## In dangling bond (backed by two As and one O) with added H near the interface of HfO2 on In-terminated InAs(001), 0.2 Å into the InAs from interface 1, the upper cation-terminated (001) face of InAs against HfO2
HSE06 results
remark: one site in one model
spin-only total magnetic moment of the supercell, charge state 0: 0.00 μ_B

## Si dangling bond (back-bonded to one Ge, one O and one Si) with added H near the interface between HfO2/SiO2 and Si0.75Ge0.25(001) strained to the Si lattice, 0.6 Å into the Si0.75Ge0.25 from interface 1, the upper (001) face of Si0.75Ge0.25 against SiO2
HSE06 results
remark: one site in one model
spin-only total magnetic moment of the supercell, charge state 0: 0.00 μ_B